Calculated properties

Compound	Theory	Total (electronic + ionic) dielectric constant	lab value
cubic sodium wolframate	B3LYP	6.2	static permittivity = 5.6 (ceramic, microwave frequency)